When Zr2Zn (I4/mmm) (crystal structure from r2SCAN) is calculated with r2SCAN+SOC + Boltzmann transport with a constant relaxation time (remark: the same calculation in r2SCAN missed its lab check on Hall coefficients for a constant mean free path; the lattice has imaginary phonons at 295 K in one or more functionals), the ordinary weak-field Hall coefficient at 295 K (negative if electron-like) (field along a) is -3.04 ×10⁻¹⁰ m³/C, the ordinary weak-field Hall coefficient at 295 K (negative if electron-like) (field along c) is -2.78 ×10⁻¹⁰ m³/C and the ordinary weak-field Hall coefficient at 295 K (negative if electron-like) (averaged over directions) is -2.96 ×10⁻¹⁰ m³/C.
We ran r2SCAN + Boltzmann transport with a constant mean free path on SrPtIn2 (Cmcm) (r²SCAN geometry, a < c < b setting) (remark: this method missed its lab check) and found that its ordinary weak-field Hall coefficient at 295 K (negative if electron-like) (field along a) is -5.58 ×10⁻¹⁰ m³/C, its ordinary weak-field Hall coefficient at 295 K (negative if electron-like) (field along b) is 2.04 ×10⁻¹⁰ m³/C, its ordinary weak-field Hall coefficient at 295 K (negative if electron-like) (field along c) is -2.36 ×10⁻¹⁰ m³/C and its ordinary weak-field Hall coefficient at 295 K (negative if electron-like) (averaged over directions) is -1.97 ×10⁻¹⁰ m³/C.
We ran HSE06 + Boltzmann transport with a constant mean free path on HfRh (Pm-3m) (crystal structure from r2SCAN) (remark: the same calculation in r2SCAN missed its lab check; the lattice has imaginary phonons at 295 K in one or more functionals) and found that its ordinary weak-field Hall coefficient at 295 K (negative if electron-like) is -0.772 ×10⁻¹⁰ m³/C.
When Y5Ge4 (Cmce) (relaxed using the r2SCAN functional, b the shortest axis and a the longest) is calculated with r2SCAN + Boltzmann transport with a constant mean free path (remark: this method missed its lab check; so anisotropic that a polycrystal's value can lie far from the mean), the ordinary weak-field Hall coefficient at 295 K (negative if electron-like) (field along a) is 13.3 ×10⁻¹⁰ m³/C, the ordinary weak-field Hall coefficient at 295 K (negative if electron-like) (field along b) is 7.93 ×10⁻¹⁰ m³/C, the ordinary weak-field Hall coefficient at 295 K (negative if electron-like) (field along c) is 3.54 ×10⁻¹⁰ m³/C and the ordinary weak-field Hall coefficient at 295 K (negative if electron-like) (averaged over directions) is 8.27 ×10⁻¹⁰ m³/C.
When OsSi2 (C2/m) (relaxed using the r2SCAN functional, b the shortest axis and a the longest) is calculated with r2SCAN+SOC + Boltzmann transport with a constant mean free path (remark: the same calculation in r2SCAN missed its lab check; it has a gap, or nearly one, in some functional, so may be no metal; a component's sign depends on the scattering that is assumed; so anisotropic that a polycrystal's value can lie far from the mean), the ordinary weak-field Hall coefficient at 295 K (negative if electron-like) (averaged over directions) is -5.76 ×10⁻¹⁰ m³/C.
When LaIr2Ge2 (P4/nmm) (crystal structure from r2SCAN) is calculated with r2SCAN+SOC + Boltzmann transport with a constant relaxation time (remark: the same calculation in r2SCAN missed its lab check on Hall coefficients for a constant mean free path; a component's sign depends on the scattering that is assumed; so anisotropic that a polycrystal's value can lie far from the mean), the ordinary weak-field Hall coefficient at 295 K (negative if electron-like) (field along a) is 5.18 ×10⁻¹⁰ m³/C, the ordinary weak-field Hall coefficient at 295 K (negative if electron-like) (field along c) is -0.867 ×10⁻¹⁰ m³/C and the ordinary weak-field Hall coefficient at 295 K (negative if electron-like) (averaged over directions) is 3.17 ×10⁻¹⁰ m³/C.
When LiMgPdSb (F-43m) (crystal structure from r2SCAN) is calculated with PBEsol + Boltzmann transport with a constant mean free path (remark: the same calculation in r2SCAN missed its lab check; the lattice has imaginary phonons at 295 K in one or more functionals), the ordinary weak-field Hall coefficient at 295 K (negative if electron-like) is 1.55 ×10⁻¹⁰ m³/C.
When WNi4 (I4/m) (crystal structure from r2SCAN) is calculated with LAK + Boltzmann transport with a constant mean free path (remark: the same calculation in r2SCAN missed its lab check), the ordinary weak-field Hall coefficient at 295 K (negative if electron-like) (field along a) is 0.914 ×10⁻¹⁰ m³/C, the ordinary weak-field Hall coefficient at 295 K (negative if electron-like) (field along c) is 1.60 ×10⁻¹⁰ m³/C and the ordinary weak-field Hall coefficient at 295 K (negative if electron-like) (averaged over directions) is 1.14 ×10⁻¹⁰ m³/C.
When YCo2Si2 (I4/mmm) (r2SCAN structure) is calculated with r2SCAN + Boltzmann transport with a constant mean free path (remark: this method missed its lab check; a component's sign depends on the scattering that is assumed), the ordinary weak-field Hall coefficient at 295 K (negative if electron-like) (field along a) is 3.40 ×10⁻¹⁰ m³/C, the ordinary weak-field Hall coefficient at 295 K (negative if electron-like) (field along c) is -3.28 ×10⁻¹⁰ m³/C and the ordinary weak-field Hall coefficient at 295 K (negative if electron-like) (averaged over directions) is 1.17 ×10⁻¹⁰ m³/C.
We ran PBEsol + Boltzmann transport with a constant mean free path on TaBe2 (Fd-3m) (r2SCAN structure) (remark: the same calculation in r2SCAN missed its lab check; the mean Hall coefficient's sign depends on the scattering that is assumed) and found that its ordinary weak-field Hall coefficient at 295 K (negative if electron-like) is -0.357 ×10⁻¹⁰ m³/C.
When delta-Ni5Ga3 (crystal structure from r2SCAN, cell edges c, a, b in order of increasing length) is calculated with PBEsol + Boltzmann transport with a constant mean free path (remark: the same calculation in r2SCAN missed its lab check; a component's sign depends on the scattering that is assumed), the ordinary weak-field Hall coefficient at 295 K (negative if electron-like) (field along a) is -2.25 ×10⁻¹⁰ m³/C, the ordinary weak-field Hall coefficient at 295 K (negative if electron-like) (field along b) is -3.22 ×10⁻¹⁰ m³/C, the ordinary weak-field Hall coefficient at 295 K (negative if electron-like) (field along c) is -0.549 ×10⁻¹⁰ m³/C and the ordinary weak-field Hall coefficient at 295 K (negative if electron-like) (averaged over directions) is -2.01 ×10⁻¹⁰ m³/C.
When δ-YH2 (Fm-3m) (r2SCAN structure) is calculated with LAK + Boltzmann transport with a constant mean free path (remark: the same calculation in r2SCAN missed its lab check), the ordinary weak-field Hall coefficient at 295 K (negative if electron-like) is 0.129 ×10⁻¹⁰ m³/C.
We ran r2SCAN+SOC + Boltzmann transport with a constant relaxation time on TaRuSi (Ima2) (crystal structure from r2SCAN, cell edges c, a, b in order of increasing length) (remark: the same calculation in r2SCAN missed its lab check on Hall coefficients for a constant mean free path; so anisotropic that a polycrystal's value can lie far from the mean) and found that its ordinary weak-field Hall coefficient at 295 K (negative if electron-like) (field along a) is -4.73 ×10⁻¹⁰ m³/C, its ordinary weak-field Hall coefficient at 295 K (negative if electron-like) (field along b) is -5.40 ×10⁻¹⁰ m³/C, its ordinary weak-field Hall coefficient at 295 K (negative if electron-like) (field along c) is -0.310 ×10⁻¹⁰ m³/C and its ordinary weak-field Hall coefficient at 295 K (negative if electron-like) (averaged over directions) is -3.48 ×10⁻¹⁰ m³/C.
We ran r2SCAN+SOC + Boltzmann transport with a constant relaxation time on Y3Ru (Pnma) (crystal structure from r2SCAN, cell edges c, a, b in order of increasing length) (remark: the same calculation in r2SCAN missed its lab check on Hall coefficients for a constant mean free path) and found that its ordinary weak-field Hall coefficient at 295 K (negative if electron-like) (field along a) is -7.39 ×10⁻¹⁰ m³/C, its ordinary weak-field Hall coefficient at 295 K (negative if electron-like) (field along b) is -7.65 ×10⁻¹⁰ m³/C, its ordinary weak-field Hall coefficient at 295 K (negative if electron-like) (field along c) is 2.57 ×10⁻¹⁰ m³/C and its ordinary weak-field Hall coefficient at 295 K (negative if electron-like) (averaged over directions) is -4.16 ×10⁻¹⁰ m³/C.
We ran PBEsol + Boltzmann transport with a constant mean free path on rock-salt SnAs (Fm-3m) (r2SCAN structure) (remark: the same calculation in r2SCAN missed its lab check) and found that its ordinary weak-field Hall coefficient at 295 K (negative if electron-like) is -2.53 ×10⁻¹⁰ m³/C.
We ran HSE06 + Boltzmann transport with a constant mean free path on Pd3Bi2S2 (I213) (crystal structure from r2SCAN) (remark: the same calculation in r2SCAN missed its lab check) and found that its ordinary weak-field Hall coefficient at 295 K (negative if electron-like) is 4.55 ×10⁻¹⁰ m³/C.
When LiCu2P2 (I4/mmm) (crystal structure from r2SCAN) is calculated with LAK + Boltzmann transport with a constant mean free path (remark: the same calculation in r2SCAN missed its lab check), the ordinary weak-field Hall coefficient at 295 K (negative if electron-like) (field along a) is 2.69 ×10⁻¹⁰ m³/C, the ordinary weak-field Hall coefficient at 295 K (negative if electron-like) (field along c) is 1.60 ×10⁻¹⁰ m³/C and the ordinary weak-field Hall coefficient at 295 K (negative if electron-like) (averaged over directions) is 2.33 ×10⁻¹⁰ m³/C.
When Y5Si3C (P63/mcm) (crystal structure from r2SCAN) is calculated with PBEsol + Boltzmann transport with a constant mean free path (remark: the same calculation in r2SCAN missed its lab check; so anisotropic that a polycrystal's value can lie far from the mean), the ordinary weak-field Hall coefficient at 295 K (negative if electron-like) (field along a) is 10.2 ×10⁻¹⁰ m³/C, the ordinary weak-field Hall coefficient at 295 K (negative if electron-like) (field along c) is -14.9 ×10⁻¹⁰ m³/C and the ordinary weak-field Hall coefficient at 295 K (negative if electron-like) (averaged over directions) is 1.87 ×10⁻¹⁰ m³/C.
We ran r2SCAN + Boltzmann transport with a constant mean free path on B2 TiRh (crystal structure from r2SCAN) (remark: this method missed its lab check; the lattice has imaginary phonons at 295 K in one or more functionals) and found that its ordinary weak-field Hall coefficient at 295 K (negative if electron-like) is -0.996 ×10⁻¹⁰ m³/C.
When Pt3O4 (Pm-3n) (r2SCAN structure) is calculated with LAK + Boltzmann transport with a constant relaxation time (remark: the same calculation in r2SCAN missed its lab check on Hall coefficients for a constant mean free path), the ordinary weak-field Hall coefficient at 295 K (negative if electron-like) is 2.46 ×10⁻¹⁰ m³/C.
When NbSn2 (Fddd) (r2SCAN structure, axes a < b < c) is calculated with HSE06 + Boltzmann transport with a constant relaxation time (remark: the same calculation in r2SCAN missed its lab check on Hall coefficients for a constant mean free path; a component's sign depends on the scattering that is assumed), the ordinary weak-field Hall coefficient at 295 K (negative if electron-like) (field along a) is -6.71 ×10⁻¹⁰ m³/C, the ordinary weak-field Hall coefficient at 295 K (negative if electron-like) (field along b) is -5.66 ×10⁻¹⁰ m³/C, the ordinary weak-field Hall coefficient at 295 K (negative if electron-like) (field along c) is -8.09 ×10⁻¹⁰ m³/C and the ordinary weak-field Hall coefficient at 295 K (negative if electron-like) (averaged over directions) is -6.82 ×10⁻¹⁰ m³/C.
We ran r2SCAN + Boltzmann transport with a constant relaxation time on BaPd2Sb2 (P4/nmm) (crystal structure from r2SCAN) (remark: this method missed its lab check on Hall coefficients for a constant mean free path; so anisotropic that a polycrystal's value can lie far from the mean) and found that its ordinary weak-field Hall coefficient at 295 K (negative if electron-like) (field along a) is 0.976 ×10⁻¹⁰ m³/C, its ordinary weak-field Hall coefficient at 295 K (negative if electron-like) (field along c) is -1.72 ×10⁻¹⁰ m³/C and its ordinary weak-field Hall coefficient at 295 K (negative if electron-like) (averaged over directions) is 0.077 ×10⁻¹⁰ m³/C.
We ran r2SCAN + Boltzmann transport with a constant mean free path on MoAl12 (Im-3) (r2SCAN structure) (remark: this method missed its lab check) and found that its ordinary weak-field Hall coefficient at 295 K (negative if electron-like) is -5.18 ×10⁻¹⁰ m³/C.
We ran r2SCAN+SOC + Boltzmann transport with a constant relaxation time on hexagonal close-packed Os (crystal structure from r2SCAN) (remark: the same calculation in r2SCAN missed its lab check on Hall coefficients for a constant mean free path; the mean Hall coefficient's sign depends on the scattering that is assumed) and found that its ordinary weak-field Hall coefficient at 295 K (negative if electron-like) (field along a) is 0.108 ×10⁻¹⁰ m³/C, its ordinary weak-field Hall coefficient at 295 K (negative if electron-like) (field along c) is -0.414 ×10⁻¹⁰ m³/C and its ordinary weak-field Hall coefficient at 295 K (negative if electron-like) (averaged over directions) is -0.066 ×10⁻¹⁰ m³/C.
When Lu6MoSb2 (P-62m) (r2SCAN structure) is calculated with LAK + Boltzmann transport with a constant relaxation time (remark: the same calculation in r2SCAN missed its lab check on Hall coefficients for a constant mean free path; without dispersion, so weakly bound layers or chains may lie too far apart; a component's sign depends on the scattering that is assumed; so anisotropic that a polycrystal's value can lie far from the mean), the ordinary weak-field Hall coefficient at 295 K (negative if electron-like) (field along a) is -164 ×10⁻¹⁰ m³/C, the ordinary weak-field Hall coefficient at 295 K (negative if electron-like) (field along c) is -31.8 ×10⁻¹⁰ m³/C and the ordinary weak-field Hall coefficient at 295 K (negative if electron-like) (averaged over directions) is -120 ×10⁻¹⁰ m³/C.
We ran r2SCAN + Boltzmann transport with a constant mean free path on enargite-type Cu3SbS4 (r²SCAN geometry, cell setting with c < b < a) (remark: this method missed its lab check; its Fermi surface is small, so slight doping could change this greatly; it has a gap, or nearly one, in some functional, so may be no metal) and found that its ordinary weak-field Hall coefficient at 295 K (negative if electron-like) (field along a) is -791 ×10⁻¹⁰ m³/C, its ordinary weak-field Hall coefficient at 295 K (negative if electron-like) (field along b) is -753 ×10⁻¹⁰ m³/C, its ordinary weak-field Hall coefficient at 295 K (negative if electron-like) (field along c) is -1500 ×10⁻¹⁰ m³/C and its ordinary weak-field Hall coefficient at 295 K (negative if electron-like) (averaged over directions) is -1010 ×10⁻¹⁰ m³/C.
We ran LAK + Boltzmann transport with a constant mean free path on BaSn3 (P63/mmc) (r2SCAN structure) (remark: the same calculation in r2SCAN missed its lab check; so anisotropic that a polycrystal's value can lie far from the mean) and found that its ordinary weak-field Hall coefficient at 295 K (negative if electron-like) (field along a) is -1.74 ×10⁻¹⁰ m³/C, its ordinary weak-field Hall coefficient at 295 K (negative if electron-like) (field along c) is -12.2 ×10⁻¹⁰ m³/C and its ordinary weak-field Hall coefficient at 295 K (negative if electron-like) (averaged over directions) is -5.23 ×10⁻¹⁰ m³/C.
We ran r2SCAN + Boltzmann transport with a constant mean free path on L12 TiRh3 (crystal structure from r2SCAN) (remark: this method missed its lab check) and found that its ordinary weak-field Hall coefficient at 295 K (negative if electron-like) is 1.38 ×10⁻¹⁰ m³/C.
When gamma''-NbNi3 (I4/mmm) (crystal structure from r2SCAN) is calculated with HSE06 + Boltzmann transport with a constant relaxation time (remark: the same calculation in r2SCAN missed its lab check on Hall coefficients for a constant mean free path), the ordinary weak-field Hall coefficient at 295 K (negative if electron-like) (field along a) is 1.04 ×10⁻¹⁰ m³/C, the ordinary weak-field Hall coefficient at 295 K (negative if electron-like) (field along c) is 2.56 ×10⁻¹⁰ m³/C and the ordinary weak-field Hall coefficient at 295 K (negative if electron-like) (averaged over directions) is 1.55 ×10⁻¹⁰ m³/C.
When Sr5Al9 (R-3m) (crystal structure from r2SCAN) is calculated with LAK + Boltzmann transport with a constant mean free path (remark: the same calculation in r2SCAN missed its lab check; so anisotropic that a polycrystal's value can lie far from the mean), the ordinary weak-field Hall coefficient at 295 K (negative if electron-like) (field along a) is 7.71 ×10⁻¹⁰ m³/C, the ordinary weak-field Hall coefficient at 295 K (negative if electron-like) (field along c) is 3.46 ×10⁻¹⁰ m³/C and the ordinary weak-field Hall coefficient at 295 K (negative if electron-like) (averaged over directions) is 6.29 ×10⁻¹⁰ m³/C.
When ScAg2In (Fm-3m) (crystal structure from r2SCAN) is calculated with r2SCAN + Boltzmann transport with a constant relaxation time (remark: this method missed its lab check on Hall coefficients for a constant mean free path; the mean Hall coefficient's sign depends on the scattering that is assumed), the ordinary weak-field Hall coefficient at 295 K (negative if electron-like) is -0.332 ×10⁻¹⁰ m³/C.
We ran r2SCAN+SOC + Boltzmann transport with a constant mean free path on Zr5RuSb3 (P63/mcm) (crystal structure from r2SCAN) (remark: the same calculation in r2SCAN missed its lab check; the mean Hall coefficient's sign depends on the scattering that is assumed) and found that its ordinary weak-field Hall coefficient at 295 K (negative if electron-like) (field along a) is 3.06 ×10⁻¹⁰ m³/C, its ordinary weak-field Hall coefficient at 295 K (negative if electron-like) (field along c) is -3.93 ×10⁻¹⁰ m³/C and its ordinary weak-field Hall coefficient at 295 K (negative if electron-like) (averaged over directions) is 0.732 ×10⁻¹⁰ m³/C.